{"compound": "*CF3 → *CF2 + *F over Ir(111)", "method": "rev-vdW-DF2", "remark": "not checked against measurements", "ΔE of reaction with adsorbates at infinite separation [eV]": 0.13}